DFT results

crystal; symmetry; method; energy required to separate the solid into free neutral atoms [eV atom⁻¹]; experiment
half-Heusler HfNiSn; -; DFT (r2SCAN); 5.44; -
Ba3V2O8; R-3m, #166; r²SCAN+rVV10; 6.22; -
AlH3; R-3c, #167; r²SCAN+rVV10; 2.77; cohesive energy = 2.67 eV per atom
alpha-LiZnPO4; -; DFT (r2SCAN); 4.87; -